Calculated properties

Task: estimate the r2SCAN shifted to the HSE06 gap result for CaCuF₄ (No. 36).
Answer: photon energy at which the direct absorption coefficient reaches 1 μm⁻¹ 4.81 eV, computed excess of the optical onset over the energy gap 0.01 eV, photon energy at which the direct absorption coefficient reaches 10 μm⁻¹ 4.84 eV, optical absorption coefficient for vertical transitions at a wavelength of 589 nm 0.00 per μm and limiting efficiency of a 0.5-micrometre-thick solar cell based on the direct absorption spectrum 0.0 %

Task: estimate the r2SCAN+rVV10 shifted to the HSE06 gap result for Cs2Tm2HfS6 (C2/m) (remark: 4f levels left out).
Answer: photon energy at which the direct absorption coefficient reaches 1 μm⁻¹ 3.68 eV, computed excess of the optical onset over the energy gap 0.78 eV, photon energy at which the direct absorption coefficient reaches 10 μm⁻¹ 3.85 eV, optical absorption coefficient for vertical transitions at a wavelength of 589 nm 0.00 per μm and limiting efficiency of a 0.5-micrometre-thick solar cell based on the direct absorption spectrum 0.6 %

Task: estimate the r2SCAN+rVV10 shifted to the HSE06 gap result for C₂₄H₂₂Cu₂I₂N₄ (No. 2).
Answer: photon energy at which the direct absorption coefficient reaches 1 μm⁻¹ 3.81 eV, computed excess of the optical onset over the energy gap 0.50 eV, photon energy at which the direct absorption coefficient reaches 10 μm⁻¹ 5.06 eV, optical absorption coefficient for vertical transitions at a wavelength of 589 nm 0.00 per μm and limiting efficiency of a 0.5-micrometre-thick solar cell based on the direct absorption spectrum 0.5 %

Q: What does r2SCAN+rVV10 shifted to the HSE06 gap give for Cs₄HBr₂Cl (No. 10)?
A: The photon energy at which the direct absorption coefficient reaches 1 μm⁻¹ is 4.56 eV, the computed excess of the optical onset over the energy gap is 0.20 eV, the photon energy at which the direct absorption coefficient reaches 10 μm⁻¹ is 4.80 eV, the optical absorption coefficient for vertical transitions at a wavelength of 589 nm is 0.00 per μm and the limiting efficiency of a 0.5-micrometre-thick solar cell based on the direct absorption spectrum is 0.0 %.

Q: What does r2SCAN shifted to the HSE06 gap give for CaSnP₄O₁₂ (No. 15)?
A: The photon energy at which the direct absorption coefficient reaches 1 μm⁻¹ is 5.49 eV, the computed excess of the optical onset over the energy gap is 0.06 eV, the photon energy at which the direct absorption coefficient reaches 10 μm⁻¹ is 5.54 eV, the optical absorption coefficient for vertical transitions at a wavelength of 589 nm is 0.00 per μm and the limiting efficiency of a 0.5-micrometre-thick solar cell based on the direct absorption spectrum is 0.0 %.

Task: estimate the r2SCAN shifted to the HSE06 gap + SOC result for antimony trifluoride (SbF₃) (No. 129).
Answer: photon energy at which the direct absorption coefficient reaches 1 μm⁻¹ 4.23 eV, computed excess of the optical onset over the energy gap 0.00 eV, photon energy at which the direct absorption coefficient reaches 10 μm⁻¹ 4.67 eV, optical absorption coefficient for vertical transitions at a wavelength of 589 nm 0.00 per μm and limiting efficiency of a 0.5-micrometre-thick solar cell based on the direct absorption spectrum 0.0 %

Q: What does r2SCAN+U+rVV10 shifted to the HSE06 gap give for K₂LiMnCl₅ (No. 36)?
A: The photon energy at which the direct absorption coefficient reaches 1 μm⁻¹ is 5.50 eV, the computed excess of the optical onset over the energy gap is 0.15 eV, the photon energy at which the direct absorption coefficient reaches 10 μm⁻¹ is 6.37 eV, the optical absorption coefficient for vertical transitions at a wavelength of 589 nm is 0.00 per μm and the limiting efficiency of a 0.5-micrometre-thick solar cell based on the direct absorption spectrum is 0.0 %.

Q: What does r2SCAN shifted to the HSE06 gap give for silver hexafluorogermanate (Ag₂GeF₆) (No. 14)?
A: The photon energy at which the direct absorption coefficient reaches 1 μm⁻¹ is 4.73 eV, the computed excess of the optical onset over the energy gap is 0.76 eV, the photon energy at which the direct absorption coefficient reaches 10 μm⁻¹ is 6.86 eV, the optical absorption coefficient for vertical transitions at a wavelength of 589 nm is 0.00 per μm and the limiting efficiency of a 0.5-micrometre-thick solar cell based on the direct absorption spectrum is 0.0 %.

Task: estimate the r2SCAN+U shifted to the HSE06 gap result for Cs₂UCl₅F (No. 8).
Answer: photon energy at which the direct absorption coefficient reaches 1 μm⁻¹ 5.31 eV, computed excess of the optical onset over the energy gap 1.90 eV, photon energy at which the direct absorption coefficient reaches 10 μm⁻¹ 5.43 eV, optical absorption coefficient for vertical transitions at a wavelength of 589 nm 0.00 per μm and limiting efficiency of a 0.5-micrometre-thick solar cell based on the direct absorption spectrum 0.3 %

Task: estimate the r2SCAN shifted to the HSE06 gap result for RbAuH₄ (No. 15).
Answer: photon energy at which the direct absorption coefficient reaches 1 μm⁻¹ 4.97 eV, computed excess of the optical onset over the energy gap 0.40 eV, photon energy at which the direct absorption coefficient reaches 10 μm⁻¹ 5.08 eV, optical absorption coefficient for vertical transitions at a wavelength of 589 nm 0.00 per μm and limiting efficiency of a 0.5-micrometre-thick solar cell based on the direct absorption spectrum 0.0 %

Task: estimate the r2SCAN shifted to the HSE06 gap + SOC result for Tl₂HgSiF₆ (No. 12).
Answer: photon energy at which the direct absorption coefficient reaches 1 μm⁻¹ 3.91 eV, computed excess of the optical onset over the energy gap 0.77 eV, photon energy at which the direct absorption coefficient reaches 10 μm⁻¹ 3.94 eV, optical absorption coefficient for vertical transitions at a wavelength of 589 nm 0.00 per μm and limiting efficiency of a 0.5-micrometre-thick solar cell based on the direct absorption spectrum 0.1 %

Task: estimate the r2SCAN+rVV10 shifted to the HSE06 gap result for CsHoSiS₄ (No. 19) (remark: 4f levels left out).
Answer: photon energy at which the direct absorption coefficient reaches 1 μm⁻¹ 4.20 eV, computed excess of the optical onset over the energy gap 0.25 eV, photon energy at which the direct absorption coefficient reaches 10 μm⁻¹ 4.57 eV, optical absorption coefficient for vertical transitions at a wavelength of 589 nm 0.00 per μm and limiting efficiency of a 0.5-micrometre-thick solar cell based on the direct absorption spectrum 0.0 %

Task: estimate the r2SCAN shifted to the HSE06 gap result for CaPbCu₂F₈ (No. 82).
Answer: photon energy at which the direct absorption coefficient reaches 1 μm⁻¹ 4.21 eV, computed excess of the optical onset over the energy gap 0.09 eV, photon energy at which the direct absorption coefficient reaches 10 μm⁻¹ 4.51 eV, optical absorption coefficient for vertical transitions at a wavelength of 589 nm 0.00 per μm and limiting efficiency of a 0.5-micrometre-thick solar cell based on the direct absorption spectrum 0.0 %

Task: estimate the r2SCAN+rVV10 shifted to the HSE06 gap result for ordered PbBr₁.₅Cl₀.₅ (No. 12).
Answer: photon energy at which the direct absorption coefficient reaches 1 μm⁻¹ 3.94 eV, computed excess of the optical onset over the energy gap 0.07 eV, photon energy at which the direct absorption coefficient reaches 10 μm⁻¹ 4.44 eV, optical absorption coefficient for vertical transitions at a wavelength of 589 nm 0.00 per μm and limiting efficiency of a 0.5-micrometre-thick solar cell based on the direct absorption spectrum 0.0 %

Q: What does r2SCAN+rVV10 shifted to the HSE06 gap give for C3H5N9O3 (P21)?
A: The photon energy at which the direct absorption coefficient reaches 1 μm⁻¹ is 4.77 eV, the computed excess of the optical onset over the energy gap is 0.01 eV, the photon energy at which the direct absorption coefficient reaches 10 μm⁻¹ is 4.92 eV, the optical absorption coefficient for vertical transitions at a wavelength of 589 nm is 0.00 per μm and the limiting efficiency of a 0.5-micrometre-thick solar cell based on the direct absorption spectrum is 0.0 %.

Task: estimate the r2SCAN+U shifted to the HSE06 gap result for K₂NiCl₂F₂ (No. 12).
Answer: photon energy at which the direct absorption coefficient reaches 1 μm⁻¹ 5.36 eV, computed excess of the optical onset over the energy gap 0.44 eV, photon energy at which the direct absorption coefficient reaches 10 μm⁻¹ 5.54 eV, optical absorption coefficient for vertical transitions at a wavelength of 589 nm 0.00 per μm and limiting efficiency of a 0.5-micrometre-thick solar cell based on the direct absorption spectrum 0.0 %